The (10-10) surface of GeSi11C12 (space group P31m) (against: water) was studied in HSE06, as a correction to r²SCAN+rVV10, where its ionisation potential at the HSE06 level equals 6.21 eV and its electron affinity (EA) from the HSE06 hybrid functional equals 3.06 eV.